Computed values

optB88-vdW gives Sn<sub>3</sub>Ga<sub>3</sub>AuCu<sub>2</sub>Zr<sub>3</sub> (P-1) an electronic DOS in a window of about ±0.4 eV centered on the Fermi energy of 0.378 states/eV per atom.
HSE gives Bi2SSe2 (Pnnm) a theoretical band gap of 0.99 eV.
DD-r2SCANH gives Fr2CaH4 (I4/mmm) a theoretical band gap of 5.06 eV.
SevenNet-l3i5 (machine-learned potential) gives Ga<sub>2</sub>Al<sub>2</sub>GeO<sub>8</sub> (C2/m) an isotropic aggregate V<sub>S</sub> of 4.099 km/s and a Debye temperature from elastic constants of 614.1 K.
AM05+SOC gives Nb2Mo3Al (R-3m) an electronic DOS in a window of about ±0.2 eV centered on the Fermi energy of 0.495 states/eV per atom.
r2SCAN+rVV10 gives La2MnFeO6 (R-3) a V/N of 11.6 Å³/atom.
GGA-PBEsol gives AuCa<sub>2</sub>Si (Fm-3m) a compression modulus of 56 GPa.
r2SCAN+D3(BJ) predicts that ordered InSe<sub>0.25</sub>S<sub>0.75</sub> (Cm) ((100)-plane biaxial strain: +1%, cell clamped out of plane) (remark: without LO-TO splitting) has a highest optical phonon frequency at Γ of 304 1/cm.
revTPSS gives CaPtO3 (Cmcm) (remark: doubtful: it includes the strain energy of another functional's geometry) a ΔE<sub>f</sub> of -1.59 eV atom⁻¹.
GFN1-xTB (tight binding) predicts that ordered Sn<sub>0.25</sub>Ge<sub>1.75</sub>C (P3m1) has an electronic DOS in a window of about ±0.4 eV centered on the Fermi energy of 0.142 states/eV per atom.
r²SCAN gives ScCsO<sub>2</sub> (P4/nmm) (using the RbScO<sub>2</sub> cell parameters) a theoretical lowest direct band-gap energy E<sub>dir</sub> of 3.900 eV.
GGA-PBEsol gives Ba<sub>2</sub>RbSbO (P4/mmm) a C<sub>44</sub> of 20.21 GPa, a Poisson's ratio (Voigt–Reuss–Hill average) of 0.238, a longitudinal sound velocity v<sub>l</sub> (polycrystalline) of 3.664 km/s, an isotropic aggregate V<sub>S</sub> of 2.149 km/s and a Debye temperature from elastic constants of 226.1 K.
r2SCAN+SOC predicts that Ga<sub>7</sub>P<sub>3</sub>Bi<sub>3</sub>Sb (R3m) has an electronic DOS in a window of about ±0.4 eV centered on the Fermi energy of 0.090 states/eV per atom.
GGA-PBEsol gives AuLaGe<sub>2</sub> (R-3m) a V/N of 21.3 Å³/atom.
GGA-PBEsol gives Ti<sub>5</sub>AgPt<sub>4</sub> (Pmmm) a ΔE<sub>f</sub> of -0.73 eV atom⁻¹.
PBEsol+D3 predicts that AlCdB<sub>4</sub> (Immm) has a V/N of 9.6 Å³/atom.